Calculated properties

formula	method	remark	barrier to cross the sheet from its most stable binding site [eV]
one Mo atom on free-standing monolayer 1T-PtS2 with two S vacancies, one in each face and as close as they can be	rev-vdW-DF2 on r2SCAN+rVV10 geometries	not checked against measurements; the empty opening is metastable; assumes that the spin changes freely; leaving the opening costs more; at its deepest site the atom has taken the place of one Pt, which it pushed off; a lower state that displaces an atom of the sheet isn't counted	1.17